First-principles data

[HSE06@PBE] Bi₂Te₂Se, 2D sheet: calculated band-gap energy = 1.3 eV
[PBE] TiSeTe, 2D sheet (remark: doubtful: so small a gap may close between the k-points): calculated band-gap energy = 0.0 eV